Calculations on silver atoms randomly occupying copper lattice sites in Cu (space group No. 225) (12.0 per 100 lattice sites) with PBEsol yield an RMS atomic displacement from lattice sites of 0.08 Å and a largest principal strain against the equal-volume perfect lattice in any cell, good to 2 points of 1.8 %.
Calculations on tin atoms randomly occupying rhodium lattice sites in Rh (space group No. 225) (5.8 per 100 lattice sites) with PBEsol yield an RMS atomic displacement from lattice sites of 0.05 Å and a largest principal strain against the equal-volume perfect lattice in any cell, good to 2 points of 0.1 %.
With PBEsol, we obtain for sulfur atoms randomly occupying silicon lattice sites in Si2 Ti1 (space group No. 70) (2.9 per 100 lattice sites, or 4% of the Si sites) an RMS atomic displacement from lattice sites of 0.05 Å and a largest principal strain against the equal-volume perfect lattice in any cell, good to 2 points of 0.2 %.
With PBEsol, we obtain for copper atoms randomly occupying nickel lattice sites in Al1 Ni1 (space group No. 221) (6.1 per 100 lattice sites, or 12% of the Ni sites) an RMS atomic displacement from lattice sites of 0.03 Å and a largest principal strain against the equal-volume perfect lattice in any cell, good to 2 points of 0.4 %.
Calculations on randomly distributed N interstitials in Al3 Ru2 (space group No. 139) (6.0 per 100 lattice sites) with PBEsol yield an RMS atomic displacement from lattice sites of 0.13 Å, a largest principal strain against the equal-volume perfect lattice in any cell, good to 2 points of 1.4 %, a mean number of aluminum neighbours around an interstitial of 2.1 and a mean number of ruthenium neighbours around an interstitial of 3.8.
With PBEsol, we obtain for silver atoms randomly occupying aluminum lattice sites in Al2 Cu1 (space group No. 140) (6.2 per 100 lattice sites, or 9% of the Al sites) an RMS atomic displacement from lattice sites of 0.07 Å and a largest principal strain against the equal-volume perfect lattice in any cell, good to 2 points of 2.3 %.
With PBEsol, we obtain for titanium atoms randomly occupying iridium lattice sites in Ir (space group No. 225) (12.0 per 100 lattice sites) an RMS atomic displacement from lattice sites of 0.04 Å and a largest principal strain against the equal-volume perfect lattice in any cell, good to 2 points of 0.1 %.
With PBEsol, we obtain for zinc atoms randomly occupying aluminum lattice sites in Al (space group No. 225) (12.0 per 100 lattice sites) an RMS atomic displacement from lattice sites of 0.02 Å and a largest principal strain against the equal-volume perfect lattice in any cell, good to 2 points of 0.9 %.